[DD-r2SCAN] α-quartz silicon dioxide (space group P3221), gold in an interstitial position (Au_i), total magnetization (μB): 0 for q = +1, 1 for q = 0 (remark: one charge is never the lowest (negative U)): transition level above valence band (+1/0) = 6.96 eV, transition level below conduction band (+1/0) = 3.62 eV
[scalar-relativistic LDA] isolated Ne⁰–Zn⁰ atom pair, b = 0 trajectory on the lowest electronic state found, as a function of relative translational energy (remark: not checked against measurements): distance of closest approach (at 1000 eV) = 0.4173 Å, distance of closest approach (at 3000 eV) = 0.2738 Å
[r2SCAN+rVV10] a-C:H with 36 at.% H (modeled as C96H54), reaction C=C + H2O → C(OH)-CH of one molecule with one C=C bond, at one 1.35 Å bond picked for a low transition state, with the attacked C bonded to 3 C, and the double bond's other C to 3 C at angles of 109° and 115° to the bond, at the transition state (remark: the glass is a bond-switching model): imaginary wavenumber with the rest of the glass held still = 430 cm-1, distance from the attacked C to the double bond's other C = 1.46 Å, distance from the attacked C to the molecule's O = 2.75 Å, distance from the molecule's O to the transferred H = 1.88 Å, distance from the double bond's other C to the transferred H = 1.13 Å
[r2SCAN+rVV10//rev-vdW-DF2] atomic F adsorbed on Ni/Si-terminated NiSi(010) (axes b < a < c) (remark: the same calculation in rev-vdW-DF2 missed its lab check): adsorption energy (negative if bound) = -5.46 eV, formation energy (against HF(g) and H2(g)) = -1.79 eV
[binary-encounter-Bethe (BEB) theory on Hartree-Fock orbitals with an ωB97M-V threshold] gaseous Mo(PMe3), name: (trimethylphosphine)molybdenum (remark: not checked against measurements; Hartree-Fock's electronic state may differ from DFT's; a ground state's spin is unsure): peak total electron-impact ionization cross section = 19.0 Å², electron energy at the peak of the ionization cross section = 64 eV
[HSE06 on r2SCAN geometries] amorphous In-Ga-Zn oxide (In:Ga:Zn = 3:1:1), O atom (bonded to 2 In and 1 Ga; 3.94 Å from the defect) at interstitial H (charge +1; as a hydroxyl; nearest metals In at 2.6 Å, Zn at 2.7 Å, In at 2.7 Å, Ga at 2.7 Å and In at 2.8 Å) (remark: such values missed their lab check; a learned potential made the glass): quadrupole coupling C_Q of ¹⁷O = 5.60 MHz
[r2SCAN meta-GGA] diamond-cubic germanium, nitrogen-fluorine pair (N_Ge–F_i), at the measured lattice, charge 0, atom: N with 3 Ge at 1.94 to 1.96 Å and 1 F at 2.45 Å, part of the defect: Bader charge of N (ground state) = -1.31 e
[LAK on r2SCAN geometries] amorphous In-Ga-Zn oxide (In:Ga:Zn = 1:1:4), O atom (bonded to 1 In and 3 Zn; 3.05 Å from the defect) at interstitial H (charge -1; as a hydroxyl; nearest metals In at 2.5 Å, Zn at 2.7 Å, Zn at 2.7 Å, Zn at 2.7 Å and Zn at 2.7 Å) (remark: such values missed their lab check; a learned potential made the glass; metals trap two of the electrons, and in HSE06 such forms are almost never as stable as charge +1; includes a lasting rearrangement of the glass): quadrupole coupling C_Q of ¹⁷O = 3.51 MHz
[rev-vdW-DF2] SiH3OCH(CH2N(CH3)2)(CH3)(ad) on the nickel (111) crystal face (remark: this method missed its lab check on binding energies): harmonic free energy of adsorption at 10 Pa (200 °C) = 0.42 eV, harmonic free energy of adsorption at 10 Pa (300 °C) = 0.68 eV, harmonic free energy of adsorption at 10 Pa (400 °C) = 0.93 eV
[ωB97M-V//ωB97X-D3(BJ)] gas-phase dissociation Ni(OH)(Me-amd)⁺ → Ni(OH)⁺ + Me-amd, Me-amd: N,N'-dimethylacetamidinato (remark: not checked against measurements; a ground state's spin is unsure): dissociation energy at 0 K = 4.49 eV
[transition-state theory on ωB97M-V//r2SCAN+rVV10] amorphous InGaZnO4 surface with an OH density of 6.9 nm⁻², reaction O-Ti(OiPr)3* + H2O → O-Ti(OH)(OiPr)2* + iPrOH (co-reactant's ligand exchange; following O-H* + Ti(OiPr)4 → O-Ti(OiPr)3* + iPrOH; the grafted Ti is bonded to one O and one OH of the surface), A = 1.16 nm² per surface cell (remark: r2SCAN+rVV10 missed its lab check on barriers; one patch of a glass that a learned potential made; the products lie above the transition state): log10 of the rate of crossing the barrier in s⁻¹ (from the gas at 1 Torr, per free site, 200 °C) = 1.1, log10 of the rate of crossing the barrier in s⁻¹ (from the gas at 1 Torr, per free site, 300 °C) = 1.3, log10 of the rate of crossing the barrier in s⁻¹ (from the gas at 1 Torr, per free site, 400 °C) = 1.4, log10 of the rate constant of crossing the barrier in s⁻¹ (from the adsorbed state, 100 °C) = 0.0, log10 of the rate constant of crossing the barrier in s⁻¹ (from the adsorbed state, 200 °C) = 2.7, log10 of the rate constant of crossing the barrier in s⁻¹ (from the adsorbed state, 300 °C) = 4.4
[r2SCAN meta-GGA] hcp Ru(0001) / Zr-terminated P6/mmm Zr4Al3(10-10) junction, layers bottom-up, 14:3 surface cells, max. strain 2.3%, close-packed directions parallel (remark: this method missed its lab check; an idealized interface; a lower structure may exist): work of adhesion (between the lower Ru and the upper Zr4Al3) = 4.57 J/m²